First-principles data

Compound  Space group  System  Functional  Remark  Segregation energy per F atom from the bulk to the relaxed fracture surface (negative for an embrittler) [eV]  Change in relaxed work of separation ΔW_sep/W_sep,0 relative to the pure crystal [%]  Energy per unit cross-sectional area to cleave into two relaxed surfaces [J/m^2]
Mo  Im-3m  (100) cleavage through a layer of interstitial F, 2.52 F per nm² or 1 per 4 primitive cells of the plane, neutral cell, cut between atomic planes 1.58 Å apart  r2SCAN+rVV10 on r2SCAN geometries  not checked against measurements; r2SCAN probably overstates the clean faces' magnetism  -5.97  -32.2  5.08